We ran r²SCAN+rVV10 on a surface Ru atom (bonded to 9 Ru, and to Al and C of the adsorbate; 0.1 Å above the adsorbate-free surface's top heavy atom; one of 2 alike) beside intact adsorbed AlMe2Cl on pristine ruthenium (0001) substrate (θ = 0.99 nm⁻²) (remark: at best metastable, as a reacted form is lower) and found that its lower end of the Ru–Ru bond-length range is 2.62 Å, its d_max(Ru–Ru) is 2.85 Å, its interatomic distance of the Ru-Al bond (substrate to adsorbate) is 2.51 Å and its interatomic distance of the Ru-C bond (substrate to adsorbate) is 2.53 Å.
We ran ωB97X-D3(BJ) on the gas-phase ligand exchange Nb((CH3)3CN)(N(CH3)2)3 + BH3 → NbH((CH3)3CN)(N(CH3)2)2 + BH2N(CH3)2 and found that its S(TS) − ΣS(isolated starting reactants) at 298 K and 1 bar for step 2 of 2 on the singlet path is -158.5 J/(mol K) and its zero-point energy contribution to the transition-state enthalpy relative to the separated reactants (singlet pathway, step 2 of 2) is 13.9 kJ mol⁻¹.
We ran DFT (r2SCAN) on Al on a Ni site at the Σ5 (310)[001] symmetric tilt grain boundary of CaF2-type NiSi2 (on the most open Ni site of the GB, 1 solute/0.92 nm²) (remark: not checked against measurements) and found that its segregation energy relative to a substitutional site in bulk NiSi2 (negative = favorable segregation) is -1.20 eV.
When H interstitial close to the Si(111)/SiO2 interface (5.3 Å from interface 2 in a-SiO2, bonded to 1 O for q = +1 and to 1 Si for q = -1) is calculated with hybrid DFT (HSE06) (remark: one site in one model; a metastable level; this method missed its lab check; includes rebonding), the mass-weighted atomic displacement on charge capture or emission, ΔQ (0/-1) is 7.9 amu^½ Å.
We ran r²SCAN+rVV10 on the reaction Al-O + H2O → Al-OH + H-O of one molecule with one Al-O bond in a-Zr2Al2O7 (one reaction site chosen for a low transition state: 1.75 Å bond, attacked Al 4-fold coordinated by O, leaving O linked to 2 Al and 1 Zr, making angles of 108° and 112° with the bond) (remark: a learned potential made the glass; other bonds change too; the molecule falls apart with no barrier; the attacked bond doesn't fully break) and found that its change in zero-point energy on reaction (from the free molecule and the empty glass) is 0.14 eV.
When aqueous [SnCl5(H2O)]⁻ (octahedral, singlet) is calculated with ωB97M-V/SMD//B3LYP-D4 with no outer waters, the Sn IAO atomic charge is 1.34 e, the average Cl ligand charge (IAO) is -0.50 e, the net IAO charge on the coordinated water molecule is 0.17 e and the maximum hydrogen IAO charge is 0.440 e.
When the [1-210] symmetric tilt grain boundary with boundary plane (10-15) in hcp Zr is calculated with DFT (r2SCAN) (remark: this method missed its lab check), the specific grain boundary energy is 0.721 J m⁻² and the excess volume per unit area is 0.01 Å.
We ran DFT (r2SCAN) on the P-H pair (P_{Si}–H_{i}) in low quartz (SiO2) (charge 0, C1 symmetry, local vibrational mode: the 2nd highest of 6, a bend or wag of H across its bond to P) and found that its harmonic frequency is 1438 cm⁻¹ and its harmonic LVM frequency with one ¹⁶O located 1.60 Å from the defect P replaced by ¹⁸O is 1434 cm⁻¹.
We ran HSE06 on r²SCAN+rVV10 geometries on an unsupported 8-cation-layer (110) slab cleaved from ferroelectric o-HfO2 (Pca21) (c as the polar axis, 1 surface oxygen exchanged one-for-one for NH on each side per 36 Å² cell) (remark: this method missed its lab check; sensitive to the arrangement of H; the k-mesh can miss a band edge) and found that its IP (bulk VBM, average of both sides) is 6.81 eV.
When the reaction SiH2I* → SiH2* + I* on Si-terminated CoSi2(111) is calculated with r²SCAN+rVV10//rev-vdW-DF2 (remark: the same calculation in rev-vdW-DF2 missed its lab check; the top lies below the separated reactants or products), the forward barrier Ea,fwd, referenced to the adsorbed reactant is -0.08 eV.
When interstitial C in wurtzite AlN (P63mc) (net spin 1 μB at charge +1 and 2 μB at charge 0) is calculated with hybrid DFT (HSE06) (remark: the spin is unsure), the trap level Et − Ev (0/+) is 2.82 eV and the trap depth Ec − Et (0/+) is 2.78 eV.
We ran r²SCAN+rVV10 on the band of the symmetric Si-Cl stretch of Cl bonded to Si (mixed with the Ge-Si stretch of Si bonded to three Cl and Ge; skeletal bend at Si bonded to three Cl and Ge; one mode per cell) at the reacting site after the step SiCl2(g) + Cl* → SiCl3* (at a surface Ge atom next to Si) on chlorine-terminated Si(001) 2×1 surface (A_cell = 2.4 nm²) (remark: the product may have lower forms) and found that its average bond length for the stretching mode is 2.036 Å, its Cartesian spring constant between the bonded atoms along the internuclear axis is 15.2 eV/Å² and its contribution of the assigned motion to the band is 62 %.
When In hopping between interstitial positions in A-La2O3 (path: the lowest for long-range travel within one plane, charge +1) is calculated with DFT (PBEsol) (remark: not checked against measurements), the diffusion energy barrier is 0.98 eV.
When F_i in a-InGaZnO4 (quench rate 3 K/ps) (site occupied as fluoride at defect charge -1, In cations 2.15, 2.24 and 2.29 Å from F, electron chemical potential at the CBM, ½F2 reference state) is calculated with HSE06 (relaxed in HSE06) (remark: a learned potential made the glass; not checked against measurements; one site in one model), the E^f (q = -1) is -3.09 eV.
When the Σ51 (551)[1-10] symmetric tilt grain boundary in bcc Mo is calculated with DFT (PBEsol) (remark: not checked against measurements), the work of separation is 4.84 J m⁻².
We ran r²SCAN on r²SCAN+rVV10 geometries on Ta in place of Hf paired with N in place of O at the 180° domain wall on (010) in polar orthorhombic (Pca21) Hf0.5Zr0.5O2 (tetragonal pattern preserved, polar layers aligned, layered cation ordering along c, charge state 0, defect at (0, 0, 0) and (0.25, -0.25, 0.25) in the nonpolar parent cell, 3-fold coordinated O site, one defect per 53 Å² of wall area) (remark: not checked against measurements) and found that its energy difference between the two domains (absolute value) is 0.398 eV.